Calculated properties

Li2ZnGeSe4 in Pc, Ni substituting for Li (site 1 of 2), 1 in 8 / r2SCAN / substitution energy: 2.54 eV
NiLaGe3 in I4mm, Sb at the Ge position (5-fold site), 1/15 substitution / TM (remark: doubtful: it includes the strain energy of another functional's geometry) / substitution energy: 0.68 eV
Zn4Cd2SSe5 in Cm, Al at the Zn position (site 4 of 4), 1/12 substitution / r2SCAN (remark: doubtful) / substitution energy: 0.97 eV
ordered PbS0.5Se0.5 in Pm, Cl at the S position (site 2 of 3), 1/6 substitution / PET-OMat-S (machine-learned potential) / substitution energy: -0.68 eV
Pd6LaSi4 in P-6m2, Ga at the Si position (9-fold site), 1/12 substitution / BEEF-vdW (remark: doubtful: it includes the strain energy of another functional's geometry) / substitution energy: -0.10 eV
stannite HgCu2GeS4, Se at the Ge position, 1/5 substitution / optB88-vdW (remark: doubtful: it includes the strain energy of another functional's geometry) / substitution energy: 2.27 eV
HgCu2I4 in P-42m, Ga at the Hg position, 1/4 substitution / LDA (remark: doubtful: it includes the strain energy of another functional's geometry) / substitution energy: 0.14 eV
SrTi4O8 in R-3m, Y substituting for Sr, 1 in 4 / HSE06 / substitution energy: -0.19 eV
SnS2 in C2/m, P substituting for S, 1 in 24 / LDA (remark: doubtful: it includes the strain energy of another functional's geometry) / substitution energy: 1.92 eV
AlRh3Ca2 in R-3m, In at the Al position, 1/4 substitution / r²SCAN+SOC (remark: doubtful: it includes the strain energy of another functional's geometry) / substitution energy: 0.73 eV
BeCN2 in I-42d, Sb at the Be position, 1/12 substitution / r2SCAN / substitution energy: 5.77 eV
6R-TaSe2, Al at the Ta position (site 1 of 2), 1/8 substitution / r2SCAN (remark: doubtful: it includes the strain energy of another functional's geometry) / substitution energy: 0.51 eV
InScYN3 in P2/m, C at the N position (next to 3 In, 1 Sc and 2 Y), 1/12 substitution / PBEsol / substitution energy: 3.54 eV
L12 Ni3Ge in Pm-3m, Cu at the Ge position, 1/8 substitution / HSE06 (remark: doubtful) / substitution energy: -0.42 eV
Mg2GeO4 in Fd-3m, Ga substituting for Ge, 1 in 8 / SCAN (remark: doubtful: it includes the strain energy of another functional's geometry) / substitution energy: 2.07 eV
Nb5Ba2O9 in P4/mmm, N at the O position (site 4 of 4), 1/18 substitution / PBEsol / substitution energy: 2.53 eV
Ga4FeSr in Pmma, Ge at the Ga position (4-fold site), 1/16 substitution / PET-OMat-S (machine-learned potential) (remark: doubtful: a label or description may not fit the structure that was computed) / substitution energy: 0.05 eV
AgMoZr6 in C2/m, W at the Mo position, 1/4 substitution / MS1 (remark: doubtful: it includes the strain energy of another functional's geometry) / substitution energy: 0.42 eV
Na2Li2CaBi2 in R-3m, Sn substituting for Bi, 1 in 8 / PBEsol / substitution energy: 0.99 eV
pyrite-type PdN2, Ir at the Pd position, 1/16 substitution / PET-OMat-S (machine-learned potential) / substitution energy: 0.10 eV
α′-Ga2S3 in Cc, I at the S position (site 2 of 3), 1/18 substitution / r2SCAN / substitution energy: 1.94 eV
ordered Mg0.5Zn0.5Zr2 in P4/mmm, Hf at the Zr position (next to 4 Mg and 8 Zr), 1/16 substitution / LDA (remark: doubtful: it includes the strain energy of another functional's geometry) / substitution energy: 0.13 eV
Ba2LaTaO6 in R-3, Mg substituting for Ta, 1 in 4 / r²SCAN+rVV10 (remark: doubtful: it includes the strain energy of another functional's geometry) / substitution energy: 9.67 eV
BiKSeTe in R3m, Sb at the Se position, 1/7 substitution / PET-OMat-S (machine-learned potential) / substitution energy: 1.87 eV
Ga5CoSr in P4/mmm, Ge at the Ga position (12-fold site), 1/20 substitution / vdW-DF3-opt1 (remark: doubtful: it includes the strain energy of another functional's geometry) / substitution energy: -0.07 eV
BaRhIrSn2 in I-4m2, Sr substituting for Ba, 1 in 5 / PBEsol / substitution energy: 0.02 eV
B2 InPd, Mg at the In position, 1/16 substitution / PBEsol / substitution energy: -0.75 eV
Pd5InGe in P4/mmm, Cu substituting for Pd (12-fold site), 1 in 20 / optPBE-vdW (remark: doubtful: it includes the strain energy of another functional's geometry) / substitution energy: 0.30 eV
Al4AuPt in P4/mmm, Pb at the Al position, 1/16 substitution / WC (remark: doubtful: it includes the strain energy of another functional's geometry) / substitution energy: 1.61 eV
AlGa6P2As5 in Cm, Ge at the Ga position (site 6 of 6), 1/12 substitution / PBEsol+D3 (remark: doubtful: it includes the strain energy of another functional's geometry) / substitution energy: 1.25 eV
BiInAg4 in F-43m, Sn at the In position, 1/4 substitution / vdW-DF-cx (remark: doubtful: it includes the strain energy of another functional's geometry) / substitution energy: -0.20 eV
ordered BaSe0.5Te0.5 in Pmmn, S at the Se position, 1/8 substitution / r2SCAN / substitution energy: 0.00 eV